{"compound": "EuI2", "space_group": "Pnma", "method": "r²SCAN+rVV10", "bulk modulus [GPa]": 20}
{"compound": "orthorhombic vanadium(III) oxide chloride", "space_group": "Pmmn, no. 59", "method": "r²SCAN+rVV10", "bulk modulus [GPa]": 44}
{"compound": "monoclinic BrHK2O", "space_group": "P2_1/m, no. 11", "method": "DFT (r2SCAN)", "bulk modulus [GPa]": 19}
{"compound": "CsNbF3", "space_group": "Pm-3m", "method": "DFT (r2SCAN)", "bulk modulus [GPa]": 69}
{"compound": "monoclinic Ni3O12Os2Si2", "space_group": "C2/m, no. 12", "method": "DFT (PBE)", "bulk modulus [GPa]": 248}
{"compound": "tetragonal Hg2Se4Sn", "space_group": "P-42m, no. 111", "method": "r²SCAN+rVV10", "bulk modulus [GPa]": 34}
{"compound": "rhombohedral AuBi3PdSn3", "space_group": "R3m, no. 160", "method": "DFT (r2SCAN)", "bulk modulus [GPa]": 41}
{"compound": "hexagonal B2Ru3U", "space_group": "P6/mmm, no. 191", "method": "DFT (r2SCAN)", "bulk modulus [GPa]": 252}
{"compound": "calcite-type manganese(II) carbonate", "method": "r²SCAN+U", "bulk modulus [GPa]": 110, "measured": "bulk modulus 114 GPa (rhodochrosite)"}
{"compound": "hexagonal BeNi3Ti2", "space_group": "P6_3/mmc, no. 194", "method": "DFT (r2SCAN)", "bulk modulus [GPa]": 180}
{"compound": "AlC2Ta3 MAX phase", "method": "DFT (r2SCAN)", "bulk modulus [GPa]": 238}
{"compound": "tetragonal OSe2V2", "space_group": "I4/mmm, no. 139", "method": "r²SCAN+rVV10", "bulk modulus [GPa]": 49}